First-principles data

- Fd-3m HfW2(100) on Pnma Cd2GeAs4(001): r2SCAN+rVV10 with HSE06 band edges (remark: this method failed a lab check: a barrier's change between two metals on one substrate) electron barrier 0.46 eV, hole barrier 0.27 eV
- RuY5 (P4/mmm): DFT-r2SCAN mean Bader charge (Y) 0.47 e
- LaBO3 (lanthanum orthoborate) (Pnma), CB electrons: HSE06 + spin-orbit coupling highest power factor over relaxation time (300 K) 17 ×10¹⁰ W/(m K² s)
- Ag6CrSiO8 (I41/amd), at 300 K: DFT-r2SCAN four phonon percent of heat carrying phonons scattering 16
- cotunnite-type CaH2 (Pnma), Gd on Ca's site, in the growth that favours it most: r2SCAN with HSE06 band edges (remark: further charges may be stable) formation energy with Fermi level in mid gap -0.57 eV
- KHgAsO4 (I-4): DFT-r2SCAN quadrupole coupling size (Hg) 150 MHz, highest NQR line (Hg) 75.2 MHz
- 2D heterostructure BiTeBr/ZrS2: HSE06 with a spin-orbit shift calculated lower sheet's gap 1.981 eV, calculated upper sheet's gap 1.226 eV
- Hf2Ni2InBi (I-42d): GW (G0W0@r2SCAN) calculated band gap 0.50 eV
- CaAl2SiO8H4 (I41/a), at T = 300 K: DFT-r2SCAN lattice thermal conductivity within one 100 nm grain (c) 3.5 W/(m K)
- Ir3Ge7 (Im-3m): DFT-r2SCAN field gradient Vzz (Ir) -4.55 ×10²¹ V/m², field gradient's asymmetry (Ir) 0.00, quadrupole coupling size (Ir) 89.8 MHz, highest NQR line (Ir) 44.9 MHz
- AlZn3Au2 (Cmcm), 197Au Mössbauer parameters: DFT-r2SCAN quadrupole splitting (Au) 0.55 mm/s, field gradient Vzz (Au) 4.62 ×10²¹ V/m², field gradient's asymmetry (Au) 0.86
- monoclinic HfO2 (P21/c), Ba on Hf's site next to C on O's site: PBE0 (remark: the host may rearrange around Ba_Hf–C_O(+4); Ba_Hf–C_O(+4) may not be converged; the host may rearrange around C_O(+6); C_O(+6) may not be converged) binding energy (positive if they attract) (Ba_Hf(-2) + C_O(+6) → Ba_Hf–C_O(+4)) 4.25 eV
- Ir2EuLaB2N2 (P4mm): DFT-r2SCAN field gradient Vzz (Ir) 43.0 ×10²¹ V/m², field gradient's asymmetry (Ir) 0.00
- Ni6Ir2Si (C2/m): DFT-r2SCAN field gradient Vzz (Ir) -11.7 ×10²¹ V/m², field gradient's asymmetry (Ir) 0.06, quadrupole coupling size (Ir) 231 MHz, highest NQR line (Ir) 115 MHz
- Ag3GeF9 (C2/c): r2SCAN shifted to the HSE06 gap direct absorption at 589 nm 20 per μm
- Zr4HfSc3 (Pmn21): DFT-r2SCAN energy above hull 33 meV/atom
- AlAgGe2O6 (C2/c), substitutional Si on the Al site: r2SCAN with HSE06 band edges (remark: further charges may be stable) transition level below conduction band (+1/-1) 0.21 eV
- Ir4InTe8 (F-43m): r2SCAN+rVV10 field gradient Vzz (Ir) -10.2 ×10²¹ V/m², field gradient's asymmetry (Ir) 0.00, quadrupole coupling size (Ir) 201 MHz, highest NQR line (Ir) 101 MHz
- IrCdLi2F8 (Cmmm): DFT-r2SCAN calculated band gap with spin-orbit coupling 0.79 eV
- Zn5AuTi4 (C2/m): DFT-r2SCAN field gradient Vzz (Au) -19.8 ×10²¹ V/m², field gradient's asymmetry (Au) 0.93, quadrupole coupling size (Au) 262 MHz, highest NQR line (Au) 149 MHz
- Fe3La2 (P-3m1): r2SCAN + spin-orbit coupling orbital moments (spins along c, La) -0.023 μB, orbital moments (spins along a, La) -0.016 μB
- Mg2SiO4 (dimagnesium silicate) (Cmc21): r2SCAN with HSE06 band edges n type limit below conduction band 2.30 eV
- NiAuSn2 (P-3m1), 197Au Mössbauer spectrum: DFT-r2SCAN quadrupole splitting (Au) -2.52 mm/s, field gradient Vzz (Au) -23.8 ×10²¹ V/m², field gradient's asymmetry (Au) 0.00
- HfMnLi2S4 (P2/m): r2SCAN + spin-orbit coupling orbital moments (spins along [1 0 0.15], Mn) 0.003 μB, orbital moments (spins along [0.18 0 1], Mn) 0.006 μB
- ordered Cd0.2Zn0.8S (P3m1), CB electrons: r2SCAN + spin-orbit coupling highest power factor over relaxation time (300 K) 1.6 ×10¹⁰ W/(m K² s), highest power factor over relaxation time (600 K) 3.2 ×10¹⁰ W/(m K² s), highest power factor over relaxation time (900 K) 4.7 ×10¹⁰ W/(m K² s)
- PtAuSbO6 (C2/c): DFT-r2SCAN formation energy -0.74 eV/atom
- Ti2FePtSb2 (I-42d), electrons: HSE06 + spin-orbit coupling Seebeck coefficient at 300 K (doping 1e+18 per cm³) -704 μV/K, Seebeck coefficient at 300 K (doping 1e+19 per cm³) -506 μV/K, Seebeck coefficient at 300 K (doping 1e+20 per cm³) -311 μV/K, Seebeck coefficient at 300 K (doping 1e+21 per cm³) -140 μV/K
- Y4CTe2 (C2/m): r2SCAN+rVV10 formation energy -1.09 eV/atom
- Al3PtHf3Si2 (P-62m): DFT-r2SCAN field gradient Vzz (Pt) -4.36 ×10²¹ V/m², field gradient's asymmetry (Pt) 0.00
- LuB2 on top of ZnO(000-1): DFT-r2SCAN interface energy -5.05 J/m²
- CoLa3Te (P63/m): DFT-r2SCAN spin wave stiffness 668 meV Å², exchange stiffness 5.2 pJ/m
- RuFe3V4 (P4/mmm): r2SCAN + spin-orbit coupling orbital moments (spins along c, Ru) 0.018 μB, orbital moments (spins along a, Ru) 0.018 μB